Computed values

formula & space group & case & theory & remark & result \\
\hline
gaseous SnH2Br & - & name: bromodihydridotin & binary-encounter-Bethe (BEB) theory on G0W0 levels//ωB97X-D3(BJ) & this method missed its lab check & peak total electron-impact ionization cross section 9.80 Å² \\
wurtzite AlN & P63mc & Hf on Al's site next to a vacancy of N, charge 0, spin 1, about Cs symmetry & DD-PBE0 on HSE06 geometries & - & net spin on all the Al atoms 0.84 electrons; net spin on all the Hf atoms 0.68 electrons; net spin on all the N atoms 0.48 electrons \\